crystal  space group  method  remark  ΔE_f [eV atom⁻¹]
ZrAuRh  I4mm  hybrid DFT (HSE06)  doubtful: it includes the strain energy of another functional's geometry  -0.80
MgZnSeS  Cc  DFT (r2SCAN)  -  -1.23